Formula & Space group & System & Theory & Remark & Result \\
\hline
Zr2TaCo2Si3 & Cmc21, no. 36 & +0.8% equibiaxial strain in (001) & r²SCAN & - & density of states N(E) averaged over approximately EF ± 0.4 eV 0.598 states/eV per atom \\
Ba3IrMn2O9 & R3m, no. 160 & -4.5% (0001) biaxial strain, out-of-plane dimension fixed & RPBE & doubtful & density of states N(E) averaged over approximately EF ± 0.4 eV 0.300 states/eV per atom; spin polarization near EF -34.17 % \\
AgCuAs2S2 & Pmn21, no. 31 & -2% equibiaxial strain in (010) & TPSS & - & density of states N(E) averaged over approximately EF ± 0.4 eV 0.075 states/eV per atom \\
TaTiGe2 & Immm & - & rev-vdW-DF2 & - & density of states N(E) averaged over approximately EF ± 0.4 eV 0.486 states/eV per atom \\
HfNbV2Se8 & P2/m, no. 10 & - & revPBE & doubtful: the cells may differ in a second way, such as a distortion that only some of them made, so their differences needn't come from the stated change & density of states N(E) averaged over approximately EF ± 0.4 eV 0.490 states/eV per atom; spin polarization near EF 53.92 %; largest atomic spin magnetic moment 1.378 μ_B \\
HfZrNb2O8 & C222, no. 21 & - & PBE & doubtful & density of states N(E) averaged over approximately EF ± 0.4 eV 0.524 states/eV per atom \\
In3Al3N4Sb2 & P3m1, no. 156 & - & r²SCAN+D3(BJ) & - & density of states N(E) averaged over approximately EF ± 0.4 eV 0.188 states/eV per atom \\
V2S3Se & P-3m1, no. 164 & - & PBE+D3(BJ) & - & density of states N(E) averaged over approximately EF ± 0.4 eV 0.503 states/eV per atom; spin polarization near EF -14.97 %; largest atomic spin magnetic moment 0.771 μ_B; energy relative to the ordered P3m1 structure 0.386 meV atom⁻¹ \\
MoWO5 & Cmmm, no. 65 & - & vdW-DF-cx+U & - & density of states N(E) averaged over approximately EF ± 0.4 eV 0.329 states/eV per atom \\
TiV2NbO8 & Cmmm, no. 65 & - & r²SCAN & - & density of states N(E) averaged over approximately EF ± 0.4 eV 0.295 states/eV per atom; spin polarization near EF 98.97 %; largest atomic spin magnetic moment 1.142 μ_B \\
TaMo3S8 & P-6m2, no. 187 & -0.5% equibiaxial strain in (0001) & r²SCAN+D3(BJ) & - & density of states N(E) averaged over approximately EF ± 0.4 eV 0.164 states/eV per atom; strain energy Es 0.785 meV atom⁻¹; average in-plane stress (tensile positive) -1.444 GPa \\
Ba2YAg3O6 & P4/mmm, no. 123 & - & PBEsol & doubtful & density of states N(E) averaged over approximately EF ± 0.4 eV 0.113 states/eV per atom \\